{"formula": "dissociative electron attachment to gas-phase AsF2Cl yielding Cl⁻ and AsF2", "xc": "B2GP-PLYP-D3(BJ)//ωB97X-D3(BJ)", "remark": "not checked against measurements", "0 K thermochemical threshold energy [eV]": -0.10}
{"formula": "NiF* on the Ni-terminated δ-Ni2Si(100) surface (axes b < a < c)", "xc": "optB88-vdW//rev-vdW-DF2", "remark": "the same calculation in rev-vdW-DF2 missed its lab check", "energy of formation from Ni(s), HF(g) and H2(g) [eV]": -0.21}
{"formula": "sinoite (disilicon dinitride oxide)", "case": "B_{Si}, charge 0, spin 1/2, about C1 symmetry, nucleus: O with 2 Si at 1.61 to 1.64 Å, 2.73 Å from the atom with the most spin", "xc": "DD-PBE0 on HSE06 geometries", "¹⁷O isotropic hyperfine coupling constant [MHz]": -1.02, "¹⁷O dipolar hyperfine coupling T (A∥ = a_iso + 2T) [MHz]": -3.39, "e²qQ/h for ¹⁷O [MHz]": -5.48, "∫(ρ↑ − ρ↓) dV over the atom's Voronoi cell [electrons]": 0.016}
{"formula": "HfO2 on SiO2/Si(110)", "case": "O atom (bonded to 3 Hf at 1.98 to 2.15 Å; 4.3 Å into the amorphous HfO2 from the SiO2/HfO2 interface nearest the channel's upper face) in a stack", "xc": "r2SCAN ΔSCF on HSE06 geometries", "remark": "atoms' shifts narrowly missed their lab check; one small model of the interface; includes this model's interface dipole", "ΔBE(O 1s) vs. the interior mean of the a-SiO2 on the channel's top surface [eV]": -2.22}